With r²SCAN, we obtain for Ca3Pt (space group #63) a net magnetization of 0.00 Bohr magnetons per atom.